compound & symmetry & case & method & remark & result \\
\hline
Cd4Se2STe & I-42m & - & r2SCAN meta-GGA & - & calculated band gap 1.08 eV \\
In4GaB2P7 & Imm2 & - & HSE12 & - & calculated smallest direct gap 1.227 eV; median energy of the optical transitions 5.317 eV \\
CH$_4$N$_2$O & #62 & - & HSE06+D3 & - & density 1.528 g/cm³; mean distance to the nearest neighbour 1.074 Å; lattice constant a 7.579 Å; lattice constant b 7.105 Å; lattice constant c 4.848 Å; mean distance from the O site to its first shell of neighbours 1.259 Å \\
Cr$_3$FeCo$_4$ & #139 & - & MACE-MPA-0 (machine-learned potential) & - & bulk modulus 202 GPa \\
VOBr$_3$ & #39 & - & rev-vdW-DF2 & - & volume 30.9 Å³/atom \\
Sb$_2$Ga$_2$SSe$_5$ & #164 & - & BEEF-vdW & - & density of states within about 0.2 eV of the Fermi level 0.202 states/eV per atom \\
GaAl4P4As & R3m & +3.6% shear strain between [0001] and [11-20] & revPBE0 & - & onset of strong absorption (10 per μm) 4.585 eV; reflectance at 589 nm 21.63 %; refractive index at 589 nm 2.739; extinction coefficient at 589 nm 0.000; refractive index at 193 nm 2.990; extinction coefficient at 193 nm 3.577 \\
rhombohedral potassium niobium oxide & - & - & vdW-DF-cx & - & elastic constant C33 237.1 GPa; elastic constant C44 37.43 GPa; Poisson's ratio (Hill average) 0.335; longitudinal speed of sound in a polycrystal 6.699 km/s; transverse speed of sound in a polycrystal 3.334 km/s; elastic Debye temperature 471.4 K \\
SrPbIn$_2$Al$_2$Te$_8$ & #89 & - & HSE06 hybrid DFT & - & mean electron effective mass 0.18 m_e \\
Ag2Zn2AlGaSe6 & P1 & - & HSE06 hybrid DFT & - & calculated smallest direct gap 1.353 eV; hole mass (harmonic mean over directions) 0.837 m_e \\
Ga2AlNSb2 & P3m1 & - & SevenNet-0 (machine-learned potential) & - & lowest optical phonon at the zone centre (negative if imaginary) -26.16 cm⁻¹ \\
NaGaTe2 & P-4m2 & +0.5% biaxial strain in the (001) plane & PBE0 & - & calculated smallest direct gap 1.837 eV; median energy of the optical transitions 5.930 eV \\
Cu$_8$Al & #139 & - & r2SCAN meta-GGA & - & elastic constant C33 190.6 GPa; elastic constant C44 92.81 GPa; Poisson's ratio (Hill average) 0.346; longitudinal speed of sound in a polycrystal 5.222 km/s; transverse speed of sound in a polycrystal 2.536 km/s; elastic Debye temperature 373.5 K \\
TiMo2TaSi4 & Pmm2 & +1.2% biaxial strain in the (100) plane & LAK & doubtful & density of states within about 0.2 eV of the Fermi level 0.382 states/eV per atom \\
SrCaPb2S4 & Imma & - & MACE-MPA-0 (machine-learned potential) & - & formation energy -1.33 eV/atom \\
NiCo$_3$Al$_4$ & #123 & - & r2SCAN meta-GGA & - & bulk modulus 193 GPa \\
NaCuBrI & #156 & - & PET-OMat-S (machine-learned potential) & - & lowest optical phonon at the zone centre (negative if imaginary) 28.84 cm⁻¹ \\
V5MnNi4 & P4/mmm & - & DFT (PBEsol) & - & formation energy -0.15 eV/atom \\
CaYFe$_2$O$_5$ & #123 & - & OFR2 & doubtful: it includes the strain energy of another functional's geometry & formation energy -2.25 eV/atom \\
ordered InTe$_{0.5}$Se$_{0.5}$ & - & sheet & rSCAN & doubtful & electron affinity 4.48 eV \\
NaIn2Br3 & Immm & Imm2 order & HSE06 hybrid DFT & - & calculated band gap 2.32 eV \\
Ga$_7$AlAs$_2$Sb$_6$ & #6 & - & TPSS & doubtful: it includes the strain energy of another functional's geometry & formation energy -0.16 eV/atom \\
Fe13Ge3 & Pm-3m & +0.75% uniaxial strain along [110] & r2SCAN meta-GGA & - & net magnetic moment 2.09 μB/atom \\
RhBiSe & #198 & - & WC & - & calculated band gap 0.34 eV \\